Simulation summary

crystal  symmetry  theory  remark  highest Γ-point phonon frequency [cm⁻¹]
CaSnN2  I-42d, tetragonal  r²SCAN  without LO-TO splitting  666
IrAlS  Pmn21, orthorhombic  SOGGA  without LO-TO splitting  455
lead selenide  R-3m, rhombohedral  BEEF-vdW  doubtful: it relaxed to a cell whose proportions differ from the given one's by over 8%; without LO-TO splitting  173
Ga3AlPSb3  Amm2  HSE  without LO-TO splitting  359
Rh2Pd3  I4/mmm, tetragonal  PET-OMat-S (machine-learned potential)  without LO-TO splitting  214
Ge4SnS3Se2  Imm2, orthorhombic  r²SCAN  doubtful: it relaxed to a cell whose proportions differ from the given one's by over 8%; without LO-TO splitting  285
Ga3AsN2  Cmc21, orthorhombic  PET-MAD-S 1.6 (machine-learned potential)  without LO-TO splitting  601
Cd2Zn4Se3Te3  P3m1, trigonal  Stillinger-Weber (force field)  without LO-TO splitting  310